Sn3Ge3Se5Te [P1] was studied in HSE06 hybrid DFT, where its calculated widest gap in the density of states around E$_F$ equals 0.435 eV and its calculated HOMO-LUMO energy gap ΔE$_{HL}$ equals 0.435 eV.
Within optB86b-vdW, a 2D form of RhInBr$_6$ [No. 5] (2 layers) is found to have a calculated VBM–CBM gap of 1.7 eV.
Within DFT-LDA, a neutral Ar interstitial in Sc3ZnO [Pm-3m] (40-atom cell, from the pure elements) (remark: doubtful: it includes the strain energy of another functional's geometry) is found to have an E$_{form}$ of 4.9 eV.
Within DFT (PBEsol), a neutral Al-on-Ga antisite defect (Al$_\text{Ga}$) in a sheet of AlGaSe$_3$ (60-atom cell, from the pure elements) is found to have an E$_{form}$ of -0.6 eV.
Within sX-LDA, the (001) facet of Rb2MoO2S2 [C2/c] (4.2 Å film) is found to have a calculated minimum vertical band gap of 3.184 eV.
P replacing O (P$_\text{O}$) (next to 4 Gd) in Sn$_2$Gd$_2$O$_7$ [No. 227] (1 in 28) was studied in HSE06 hybrid DFT, where its calculated HOMO-LUMO energy gap ΔE$_{HL}$ equals 0.000 eV, its M$_{tot}$ per cell equals 55 Bohr magnetons and its largest local magnetic moment (spin contribution) equals 6.845 Bohr magnetons.
A neutral As vacancy (next to 4 Al) in GaAl3PAs3 [Pmm2] (32-atom cell) was studied in r2SCAN meta-GGA, where its average outward displacement of the defect's nearest neighbors equals -0.226 Å and its maximum atomic displacement in the host lattice equals 0.330 Å.
Within r2SCAN-L, a 2D form of ZrHfSe$_3$Te [No. 12] (3 layers) is found to have a calculated VBM–CBM gap of 0.2 eV.
The neutral Sc vacancy (V$_\text{Sc}$) (6-fold site) in CoSc$_2$Si$_2$ [No. 12] (30-atom cell) was studied in DFT (PBEsol), where its D(E) averaged from about 0.4 eV below to about 0.4 eV above E$_F$ equals 0.635 states/eV per atom.
Within r2SCAN meta-GGA, the (110) surface of VNiGe [Pnma] (4.6 Å film) is found to have a vacuum work function of 4.6 eV.
Within r2SCAN+D3(BJ)-ATM, the (001) face of RhTaP [No. 62] (10.7 Å film) is found to have a calculated VBM–CBM gap of 0.0 eV. As measured, bulk RhTaP (C37 (Co2Si type), Pnma) has a band gap of 0 eV (a metal, no gap).
Within SCAN, Rh substituting for Re in ReSTe [F-43m] (1 in 16) (remark: doubtful: it includes the strain energy of another functional's geometry) is found to have a substitutional energy of 0.5 eV.
Sb substituting for Pt in B20 PtAl [P213] (1 in 16) was studied in r2SCAN meta-GGA, where its substitutional energy equals 4.6 eV.
Within DFT (PBEsol), H$_4$Mn$_2$P$_2$SO$_9$ [No. 1] (middle pair) (remark: not the ground state) is found to have a unit cell dimension a of 7.130 Å, a b-axis length of 7.564 Å, a c-axis length of 8.029 Å and a minimum distance between the two sulfur atoms of 3.652 Å.
Within HSE06 hybrid DFT, CuAu-ordered CuInS2 [P-4m2] is found to have a median energy of optical transitions of 5.951 eV.
Within HSE06 hybrid DFT, AcOH [No. 166] is found to have a calculated minimum vertical band gap of 4.866 eV.
A sheet of P [P-3m1] (2 layers) was studied in DFT-LDA, where its valence band maximum below the vacuum level equals 5.7 eV.
Within DFT-LDA, the neutral In vacancy (V$_\text{In}$) (site 1 of 2) in AlGaInSb$_3$ [No. 6] (48-atom cell, from the pure elements) (remark: doubtful: it includes the strain energy of another functional's geometry) is found to have an E$_{form}$ of 2.1 eV.
The (100) face of Co$_2$Y$_2$Mg$_3$ [No. 65] (3.7 Å film) was studied in BLYP+SOC, where its vacuum work function equals 3.0 eV.
Within BEEF-vdW, the (010) surface of Sn5S6 [C2/m] (11.2 Å film) is found to have a γ$_{surf}$ of 0.4 J/m2.
Within PET-MAD-S 1.6 (machine-learned potential), the (11$\bar{2}$0) face of AlAuSr$_2$ [No. 160] (4.5 Å film) is found to have a γ$_{surf}$ of 0.7 J/m2.
Pd substituting for Ir (site 1 of 3) in Y2Ir4CoSi3 [P-4m2] (1 in 16) was studied in r2SCAN meta-GGA, where its unit cell dimension a equals 4.081 Å, its c-axis length equals 9.940 Å, its mean dopant-site bond length (CN = 4) equals 2.472 Å and its change in cell volume per atom equals 0.163 %.
Within HSE12, Nb replacing Ru (Nb$_\text{Ru}$) (site 1 of 2) in 9R-RuBaO$_3$ [No. 166] (1 in 6) is found to have a D(E) averaged from about 0.4 eV below to about 0.4 eV above E$_F$ of 0.236 states/eV per atom.
Within r2SCAN meta-GGA, Hf6VAs2 [P-62m] is found to have a mean atomic volume of 19 Å³/atom.